First-principles data

r2SCAN+rVV10 gives antipolar orthorhombic Pbca HfO<sub>2</sub> with cation fractions of 6.25% scandium and 3.12% molybdenum (stress-free, one quasi-random Hf29Sc2MoO64 cell) an effective coordination number of O of 3.4 and a d<sub>mean</sub>(O), bond length of 2.122 Å.